Compound  System  Method  Remark  Isotropic hyperfine interaction with the ²⁹Si nucleus [MHz]  Anisotropic ²⁹Si hyperfine constant b (A∥ = a + 2b) [MHz]
Si (elemental silicon)  nearest-neighbor V_{Si}–Se_{Si} pair, charge +1, spin 1/2, about Cs symmetry, nucleus: Si with 4 Si at 2.35 to 2.36 Å, 5.89 Å from the atom with the most spin  HSE06  the isotropic part lacks core polarization  -11.0  -1.83